Calculated properties

compound  symmetry  functional  result
orthorhombic Rh₂TaSbO₈  Cmm2  HSE06  calculated smallest valence-to-conduction band separation at the same k-point 2.66 eV
cubic Ba₂MnTeO₆  Fm3̄m  spin-polarised G0W0 from r²SCAN (with PBEsol+U's spin-orbit coupling added)  conduction band edge spin splitting (r2SCAN+G0W0 with SOC) 0.00 eV; r2SCAN+G0W0 band gap with SOC 2.33 eV; r2SCAN+G0W0+SOC separation between the conduction band edge and the lowest unoccupied d state 3.12 eV